Computed values

| Crystal | Space group | Case | expt. | Method | Remark | Result |
|---|---|---|---|---|---|---|
| MgZn4S5 | Cmc21 | - | - | r2SCAN+rVV10 | - | volume 20.0 Å³/atom |
| YRu3B2 | P6/mmm | (11-21) surface | - | r2SCAN+rVV10 | - | specific surface energy 2.57 J/m2 |
| NbSbF10 | P-1, triclinic | - | - | the Bethe-Salpeter equation for an X-ray absorption spectrum (on r2SCAN's bands) | at one of F's 10 sites | BSE absorption cross-section at the first F K-edge peak 1.75 Mb |
| Ti3Ni20P6 | R3m, rhombohedral | - | - | DFT-r2SCAN | - | vF 1.10 10⁵ m/s |
| AgNbO3 | Pbcm | (110) surface | - | DFT-r2SCAN | - | specific surface energy 0.75 J/m2 |
| ZnTe (zinc telluride) | Cmcm, orthorhombic | - | ZnTe (F-43m): shear modulus 23.5 GPa; ZnTe (zincblende, F-43m): Young's modulus 64 GPa (isotropic polycrystal average) | r2SCAN+rVV10 | - | shear modulus G 23 GPa; E 57 GPa |
| BaAgP3 | R-3m, rhombohedral | (10-11) slab | - | DFT (LDA) | - | specific surface energy 0.32 J/m2 |
| Mg9Fe3Al8Si12O48 | C2 | - | - | r2SCAN+U | the magnetic order is undecided | net magnetization 0.05 μ_B/atom |